GaP(110) with a Re overlayer; r²SCAN; interface energy per unit area: 1.27 J m⁻²
NbCrN on ZnO(0001); r²SCAN; interface energy per unit area: -2.92 J m⁻²
CdZnTe2(001) with a Nb3Sn overlayer; r²SCAN; interface energy per unit area: 0.76 J m⁻²
In on GaN(000-1); r²SCAN; interface energy per unit area: 0.99 J m⁻²